First-principles data

Crystal  Case  Method  Remark  Undoped-host energy of the Γ–Z conduction valley 0.33 of the way from Γ toward Z, measured from the CBM [eV]  Doping-induced change in the separation from the CB minimum of the conduction valley at 0.33 along Γ→Z [eV]
crystalline Si<sub>3</sub>Ge (P-4m2) with 1.9×10²⁰ cm⁻³ of Ga impurities at 0.521% Si-site occupancy  ordered alloy, periodic neutral dopants, site beside 2 Si and 2 Ge, undoped r2SCAN lattice, site symmetry mm2, no SOC  r²SCAN  not checked against measurements; another form is close in energy, and other methods may prefer it  0.189  0.001